Computed values

Si on S's site in free-standing monolayer 2H-MoS2
functional: DFT-HSE06
stable charge state, max.: 0.00 e
most negative stable charge state: -1 e

Co in P63/mmc, cleavage through a sheet of Ge on Co sites in the (0001) plane, 4.78 Ge per nm² or 1 per 4 primitive cells of the plane, neutral cell, cut between atomic planes 1.98 Å apart
functional: r2SCAN+rVV10 on rescaled PBEsol geometries
remark: not checked against measurements
relaxed work of separation W_sep (both surfaces combined): 4.18 J/m2

Si(100)-(2×1), with one Cl on each dimer atom, etch step (*Si)GeCl3 + *Si-Cl → *Si-*Si + GeCl4(g), where the two that stay were already bonded before the step (GeCl4 leaving, with a neighbour's Cl; once the site has reacted with 2 Cl2; Ge in place of the reacting Si atom), 1.18 nm² cell
functional: r2SCAN+rVV10
remark: this method missed its lab check on barriers; includes the strain of a crowded layer
activation energy from an intermediate: 0.39 eV
Ea,rev (from an intermediate): 0.44 eV
max_(i<j) (Ej − Ei) along the reaction path, including desorption: 0.39 eV

gaseous LaCl2Br⁺, doublet, cation of: bromodichlorolanthanum
functional: ωB97X-D3(BJ)
ω_harm (mode 1 of 6, numbered by increasing wavenumber): 38 cm-1
ω_harm (mode 2 of 6, numbered by increasing wavenumber): 59 cm-1
ω_harm (mode 3 of 6, numbered by increasing wavenumber): 174 cm-1
ω_harm (mode 4 of 6, numbered by increasing wavenumber): 186 cm-1
ω_harm (mode 5 of 6, numbered by increasing wavenumber): 322 cm-1
ω_harm (mode 6 of 6, numbered by increasing wavenumber): 391 cm-1

RuAl in Pm-3m, free-standing 1.05 nm thick (110) film, 5 atomic layers, with 7.9 N atoms/nm² adsorbed in an ordered layer on the top face, 300 K, current along [1-10]
functional: RPBE on rescaled r2SCAN geometries
remark: not checked against measurements; functionals differ widely on its moments
Sharvin conductance per width GSh/W at a Fermi-level offset of -0.2 eV: 9.55 G₀/nm
Sharvin conductance per width GSh/W at a Fermi-level offset of -0.1 eV: 8.16 G₀/nm
Sharvin conductance per width GSh/W at a Fermi-level offset of +0.1 eV: 5.77 G₀/nm
Sharvin conductance per width GSh/W at a Fermi-level offset of +0.2 eV: 4.81 G₀/nm

Ir–ring bond cleavage in Ir(cyclo[CCHCHCHCH])(C2H4)2* on Ir(111) to give adsorbed Ir(C2H4)2 and adsorbed cyclo[CCHCHCHCH]
functional: r2SCAN+rVV10//rev-vdW-DF2
remark: the same calculation in rev-vdW-DF2 missed its lab check; the saddle has no imaginary mode on a rigid slab; the saddle is mainly another motion than the bond's breaking
transition-state energy relative to the adsorbed reactant: 0.88 eV

SiHCl2 adsorbed on Si-terminated tetragonal MoSi2(112) precovered with 16.9 Si per nm², 1.24 nm² cell
functional: r2SCAN+rVV10//rev-vdW-DF2
remark: the same calculation in rev-vdW-DF2 missed its lab check on clean surfaces; the surface itself rearranges; the layer rearranges into a lower form than its reference; an adsorbed state may be short-lived; the layer has a lower arrangement that the search missed
adsorption energy relative to that on the clean surface (positive = destabilized): -0.04 eV

Cl/Ag(100) with 0.8 Cl atoms nm⁻² adsorbed on the originally clean surface, in-plane supercell area: 1.33 nm2
functional: r2SCAN+rVV10
broken back-bond count per simulation cell: 0.0

the gas-phase reaction Zn(iPr)2 → Zn(iPr) + iPr
functional: CCSD(T)//PBE0-D3(BJ)
remark: the same calculation in ωB97M-V missed its lab check
BDE at 298 K: 268.3 kJ mol⁻¹

α-cristobalite SiO2(101) surface with a single-silanol density of 4.9 nm⁻², reaction O-H* + SiMe3(OMe) → O-SiMe3* + MeOH (first ligand exchange), 1.63 nm² simulation cell
functional: r2SCAN+rVV10
ZPE(TS) − ZPE(adsorbed state): -0.03 eV
ZPE correction to the apparent activation barrier, measured from the separated reactants: -0.02 eV
ZPE(adsorbed state before reaction) − ZPE(separated reactants): 0.01 eV
change in the reaction energy on including ZPE, for separated reactants going to separated products: 0.01 eV

bare (110) face of tungsten, bis(cyclopentadienyl)dihydridomolybdenum adsorbed on a full inhibitor layer of butanethiol (bound by BuSH → C4H9* + S* + ½ H2; 2.7 per nm²), 1.48 nm² periodic slab model
functional: transition-state theory on r2SCAN+rVV10
remark: not checked against measurements; with estimated vibrations
Arrhenius desorption activation energy of the intact molecule at 250 °C: 0.62 eV
log10(A_des / s⁻¹) for molecular desorption at 250 °C: 17.0
log10 k_des (k_des in s⁻¹) for desorption of the intact molecule at 150 °C: 9.7
log10 k_des (k_des in s⁻¹) for desorption of the intact molecule at 250 °C: 11.1
log10 k_des (k_des in s⁻¹) for desorption of the intact molecule at 350 °C: 12.0

freestanding ZrO2 membrane with (010) faces and 6 cation layers, derived from the monoclinic P21/c polymorph, 2 HCl adsorbed on each surface per 27 Å² cell
functional: one-shot HSE06 on r2SCAN+rVV10 orbitals and geometries
remark: not checked against measurements; sensitive to the arrangement of H; the k-mesh can miss a band edge
electron affinity E_vac − EC (bulk EC, avg. of both faces): 3.95 eV

Al-terminated Cmmm Al2Ti(001) with a flat, clean surface, primitive surface cell, with the a axis shorter than b
functional: PBEsol + Boltzmann transport
remark: the same calculation in r2SCAN missed its lab check on pure metals
surface diffuseness 1 − p (0 = fully specular): 0.107
dρ/d(1/t) per surface in the thick-film limit, averaged over transport directions: 2.90 μΩ cm nm
thickness-normalised excess resistivity Δρ·d for one surface of a thick film, current in the [100] direction: 2.46 μΩ cm nm
thickness-normalised excess resistivity Δρ·d for one surface of a thick film, current in the [010] direction: 3.34 μΩ cm nm
degree of diffuse electron scattering 1 - p without relaxation (0 when purely specular): 0.091
thickness-normalised excess resistivity Δρ·d for one surface of a thick film, 100% diffuse scattering: 27.15 μΩ cm nm

In-Ga-Zn oxide (amorphous, 4:2:3 metal atomic ratio), O atom (bonded to 2 In, 1 Ga and 1 Zn; 2.50 Å from the defect) at an O vacancy holding one H (charge -1; as H on metal; the missing O was bonded to 3 In and 1 Zn; nearest metals In at 2.2 Å, In at 2.2 Å, Zn at 2.3 Å, In at 2.3 Å and Ga at 3.2 Å)
functional: DFT-r2SCAN
remark: not checked against measurements; a learned potential made the glass; it may ionize in a larger cell; metals trap two of the electrons, and in HSE06 such forms are almost never as stable as charge +1; without the cell's charged background, about 0.2 eV higher per unit of positive charge; with the core hole its sign may differ
O 1s XPS binding energy shift (initial-state approximation) referenced to the mean of all O sites in the defect-free film: 0.14 eV
initial-state O 1s core-level shift (CLS) from the same atom's binding energy in the pristine structure: 0.56 eV

metal-insulator-metal stack of monoclinic (001) HfO2 with (111) TiN electrodes, O atom (bonded to 1 Hf at 2.06 Å and 3 Ti at 2.12 to 2.19 Å; 1.2 Å outside the electrode's outer plane) in a stack
functional: DFT-r2SCAN
remark: one small model of the interface
Bader charge on O in the ground state: -1.39 e

gas-phase dissociative ionization e⁻ + SiF(OEt) → SiF + OEt⁺ (rearranged) + 2 e⁻
functional: B2GP-PLYP-D3(BJ)//ωB97X-D3(BJ)
remark: not checked against measurements
Eth (thermochemical, 0 K): 11.25 eV

the second transition state in the aqueous cleavage of the Si-H bond of Si(SiH3)3-H (a cluster model of silicon) by OH⁻, 3 further explicit waters, etchant at 1 mol/L, associative path; at this point: Si-H breaks and H transfer
functional: B3LYP-D4/C-PCM
length of the Si–H bond to the leaving group: 2.147 Å
modulus of the imaginary frequency ωi: 489 cm-1

interstitial F in amorphous InGaZnO4 (cooled at 270 K/ps), at a site where it rests at charge -1 as a fluoride ion, with F bonded to Zn at 2.05 Å, Ga at 2.16 Å, In at 2.25 Å, Fermi level at the conduction band minimum, against ½F2
functional: DFT-r2SCAN
remark: a learned potential made the glass; not checked against measurements; one site in one model
energy required to form the defect in charge state -1: -3.81 eV

O vacancy close to the Si(001)/SiO2 interface, 0.0 Å into the Si from interface 1, total charge 0, reaction: Si-Si + HF → Si-F + H-Si
functional: RPBE
remark: one path at one site in one model; an end point may not be fully relaxed; the path dips below its start; the path dips below its end; the reactants have a lower arrangement; not checked against measurements
ΔE_rxn: 0.09 eV

the gas-phase dissociative ionization e⁻ + AlMe(NH3) → Al(NH3)⁺ + CH3 + 2 e⁻
functional: PBE0-D3(BJ)//ωB97X-D3(BJ)
remark: not checked against measurements
Eth (thermochemical, 0 K): 7.89 eV

amorphous In-Ga-Zn oxide (In:Ga:Zn = 1:3:6), H atom (neighbours Zn at 1.72 Å (which has 3 O), Zn at 1.76 Å (3 O); nearest O at 2.48 and 2.79 Å) at an O vacancy holding two H (charge +1; as two H on metals; the missing O was bonded to 4 Zn; nearest metals Zn at 1.8 Å, Zn at 2.1 Å, Zn at 2.5 Å, Zn at 2.8 Å and Ga at 3.4 Å)
functional: DFT-r2SCAN
remark: a learned potential made the glass; the structure isn't a minimum in HSE06; this form is never the stable one in HSE06
s-projected atomic spin population (PAW sphere): 0.081 electrons

wurtzite GaN with 8.33% La on the cation sublattice, (0001) film, -2% epitaxial strain, one Ga44La4N48 SQS supercell, single-domain state
functional: DFT-r2SCAN
remark: not checked against measurements
piezoelectric constant e33: 0.60 C m⁻²
piezoelectric constant e31: -0.63 C m⁻²
piezoelectric constant e15: -0.47 C m⁻²
e31,f: -0.81 C m⁻²

gaseous Al(OSiH2OSiH2CH3)(CH3)2
functional: ωB97X-D3(BJ)
μ_tot: 1.84 D

wurtzite GaN with 41.7% Gd on the cation sublattice, cell and ions relaxed to zero stress, one Ga28Gd20N48 SQS cell, single ferroelectric domain
functional: DFT (LDA)
remark: not checked against measurements
second-order elastic constant C11: 207 GPa
second-order elastic constant C12: 119 GPa
second-order elastic constant C13: 120 GPa
second-order elastic constant C33: 199 GPa
second-order elastic constant C44: 50 GPa